DFT results

the aqueous reaction H3PO4 + Sc(OH)2(NHScF2(H2O))(H2O) → ScF2(OP(O)(OH)2)(H2O) + Sc(OH)2(NH2)(H2O) (undissociated molecules at 1 mol/L in pure water, no explicit solvent) was studied in ωB97M-V/C-PCM//B3LYP-D4 (remark: checked against only a few measurements), where its ΔG_rxn at 25 °C equals -89.8 kJ mol⁻¹. Within LC-ωPBE-D3(BJ)/SMD//B3LYP-D4, the reaction HOCl + Ge(OH)(SiH3)3 → HCl + Ge(OH)(SiH3)2(OSiH3) in aqueous solution (1 mol dm⁻³ in pure water, undissociated forms, no explicit solvent) (remark: checked against only a few measurements) is found to have a ΔG_rxn at 25 °C of -352.2 kJ mol⁻¹. the aqueous reaction CH3COOH + SiF3(OSiH3) → SiF3(OC(O)(CH3)) + SiH3(OH) (undissociated molecules at 1 mol/L in pure water, no explicit solvent) was studied in ωB97M-V/C-PCM//B3LYP-D4 (remark: checked against only a few measurements), where its ΔG_rxn at 25 °C equals 42.1 kJ mol⁻¹. the aqueous reaction H2O2 + Si(OH)3(Si(OH)3) → H2O + Si(OH)3(OSi(OH)3) (1 mol dm⁻³ in pure water, undissociated forms, no explicit solvent) was studied in LC-ωPBE-D3(BJ)/SMD//B3LYP-D4 (remark: checked against only a few measurements), where its ΔG_rxn at 25 °C equals -577.4 kJ mol⁻¹. the aqueous reaction H3PO4 + Sc(OH)2(OScF2(H2O))(H2O) → ScF2(OP(O)(OH)2)(H2O) + Sc(OH)3(H2O) (1 mol dm⁻³ in pure water, undissociated forms, no explicit solvent) was studied in ωB97M-V/SMD//B3LYP-D4 (remark: checked against only a few measurements), where its ΔG_rxn at 25 °C equals -10.9 kJ mol⁻¹ and its change in electronic energy on reaction equals -7.1 kJ mol⁻¹. the aqueous reaction Si(NH2)3(NHSi(OH)3) + H2O → Si(NH2)4 + Si(OH)4 (undissociated molecules at 1 mol/L in pure water, no explicit solvent) was studied in LC-ωPBE-D3(BJ)/SMD//B3LYP-D4 (remark: checked against only a few measurements), where its ΔG_rxn at 25 °C equals -26.3 kJ mol⁻¹. the reaction NH2OH + Ge(OH)3(SiH3) → Ge(OH)3(ONH2) + SiH4 in aqueous solution (1 mol dm⁻³ in pure water, undissociated forms, no explicit solvent) was studied in PBE0-D3(BJ)/SMD//B3LYP-D4 (remark: checked against only a few measurements), where its ΔG_rxn at 25 °C equals -3.1 kJ mol⁻¹. the reaction H2O2 + SiH2(OH)(SiH3) → H2O + SiH(OH)2(SiH3) in aqueous solution (1 mol dm⁻³ in pure water, undissociated forms, no explicit solvent) was studied in r2SCAN-D4/SMD//B3LYP-D4 (remark: checked against only a few measurements), where its ΔG_rxn at 25 °C equals -431.9 kJ mol⁻¹. Within PBE0-D3(BJ)/SMD//B3LYP-D4, the reaction HF + Ga(NH2)2(NH3)(NHGa(NH2)2(NH3)) → GaF(NH2)2(NH3) + Ga(NH2)3(NH3) in aqueous solution (1 mol dm⁻³ in pure water, undissociated forms, no explicit solvent) (remark: checked against only a few measurements; the continuum hydrates HF too weakly) is found to have a ΔG_rxn at 25 °C of -66.3 kJ mol⁻¹. the reaction H2O2 + GeH(GeH3)(SiH3)2 → H2O + Ge(OH)(GeH3)(SiH3)2 in aqueous solution (1 mol dm⁻³ in pure water, undissociated forms, no explicit solvent) was studied in ωB97M-V/C-PCM//B3LYP-D4 (remark: checked against only a few measurements), where its ΔG_rxn at 25 °C equals -336.9 kJ mol⁻¹. the aqueous reaction HF + Si(OH)2(OSiH3)(CH2CH2CH2NH2) → SiF(OH)2(CH2CH2CH2NH2) + SiH3(OH) (undissociated molecules at 1 mol/L in pure water, no explicit solvent) was studied in ωB97M-V/C-PCM//B3LYP-D4 (remark: checked against only a few measurements), where its ΔG_rxn at 25 °C equals -32.0 kJ mol⁻¹. the aqueous reaction H4F2N2Si2 (SMILES F[Si]1(F)N[SiH2]N1) + H2O → SiF2(OH)(NHSiH2NH2) (1 mol dm⁻³ in pure water, undissociated forms, no explicit solvent) was studied in ωB97M-V/C-PCM//B3LYP-D4 (remark: checked against only a few measurements), where its ΔG_rxn at 25 °C equals -100.3 kJ mol⁻¹. Within LC-ωPBE-D3(BJ)/SMD//B3LYP-D4, the aqueous reaction Si(CH3)2(OSiH3)(CH=CH2) + HF → SiF(CH3)2(CH=CH2) + SiH3(OH) (1 mol dm⁻³ in pure water, undissociated forms, no explicit solvent) (remark: checked against only a few measurements; the continuum hydrates HF too weakly) is found to have a ΔG_rxn at 25 °C of -31.6 kJ mol⁻¹. the aqueous reaction HF + H16GeO2Si9 (SMILES [OH][Ge]1([OH])[SiH]2[SiH2][SiH]3[SiH2][SiH]([SiH2]2)[SiH2][SiH]1[SiH2]3) → H17FGeO2Si9 (SMILES [OH][Ge]([OH])([F])[SiH]1[SiH2][SiH]2[SiH2][SiH2][SiH2][SiH]([SiH2]2)[SiH2]1) (undissociated molecules at 1 mol/L in pure water, no explicit solvent) was studied in r2SCAN-D4/SMD//B3LYP-D4 (remark: checked against only a few measurements; the continuum hydrates HF too weakly), where its ΔG_rxn at 25 °C equals -30.5 kJ mol⁻¹. Within ωB97M-V/SMD//B3LYP-D4, the reaction H2O + GeF(OH)(SiH3)2 → GeF(OH)2(SiH3) + SiH4 in aqueous solution (1 mol dm⁻³ in pure water, undissociated forms, no explicit solvent) (remark: checked against only a few measurements) is found to have a ΔG_rxn at 25 °C of -42.1 kJ mol⁻¹ and a change in electronic energy on reaction of -25.0 kJ mol⁻¹. the reaction HF + Ga(OH)2(NHGaCl2(H2O))(H2O) → Ga(OH)2(NH2)(H2O) + GaFCl2(H2O) in water (1 mol dm⁻³ in pure water, undissociated forms, no explicit solvent) was studied in ωB97M-V/SMD//B3LYP-D4 (remark: checked against only a few measurements; the continuum hydrates HF too weakly), where its ΔG_rxn at 25 °C equals -36.0 kJ mol⁻¹ and its change in electronic energy on reaction equals -17.2 kJ mol⁻¹. Within LC-ωPBE-D3(BJ)/SMD//B3LYP-D4, the aqueous reaction HF + C6H10O3Si2 (SMILES O[Si](O)(O[SiH3])c1ccccc1) → SiH3(OH) + C6H7FO2Si (SMILES O[Si](O)(F)c1ccccc1) (1 mol dm⁻³ in pure water, undissociated forms, no explicit solvent) (remark: checked against only a few measurements; the continuum hydrates HF too weakly) is found to have a ΔG_rxn at 25 °C of -25.0 kJ mol⁻¹.